{"formula": "HfO2", "sg": "Pca21", "case": "In on Hf's site, charge 0, spin 1/2, about C1 symmetry, nucleus: O with 3 Hf at 2.05 to 2.15 Å, 4.92 Å from the atom with the most spin", "xc": "hybrid DFT (HSE06)", "remark": "a lower, rearranged state exists; the electron may be partly the host's own", "isotropic ¹⁷O hyperfine coupling a [MHz]": -3.33, "axial ¹⁷O hyperfine coupling b (A∥ = a + 2b) [MHz]": -4.10, "quadrupole coupling eQVzz/h of ¹⁷O [MHz]": 1.27, "field-gradient asymmetry η": 0.63, "net spin on the atom (in its Voronoi cell) [electrons]": 0.022, "net s spin on the atom (in its PAW sphere) [electrons]": 0.001}
{"formula": "sapphire (Al2O3)", "case": "Cl–Si defect pair (ClO–SiAl), charge -1, spin 1/2, about C1 symmetry, nucleus: O with 3 Al at 1.83 to 1.94 Å and 1 Si at 1.84 Å, 1.84 Å from the atom with the most spin", "xc": "hybrid DFT (HSE06)", "isotropic ¹⁷O hyperfine coupling a [MHz]": -54.3, "axial ¹⁷O hyperfine coupling b (A∥ = a + 2b) [MHz]": -9.43, "quadrupole coupling eQVzz/h of ¹⁷O [MHz]": -1.82, "field-gradient asymmetry η": 0.61, "net spin on the atom (in its Voronoi cell) [electrons]": 0.065, "net s spin on the atom (in its PAW sphere) [electrons]": 0.006}